formula, system, method, remark, "dopant solution energy per Be atom, wurtzite BeO consumed and monoclinic HfO2 released [eV per Be]", change in vacuum level difference upon doping (initially higher-E_vac face minus initially lower-E_vac face) [eV]
"freestanding (100)-oriented Hf0.5Zr0.5O2 thin film 6 cation layers thick, cut from the ferroelectric orthorhombic Pca2_1 phase", "c-axis polar, Hf and Zr planes alternating, (1×2) cell, no adsorbates, 1 Be substituted for Hf and 1 O vacancy in each 51 Å² cell, dopants in the first cation layer at the face of lower vacuum level before doping", r2SCAN+rVV10, not checked against measurements, 0.233, 0.02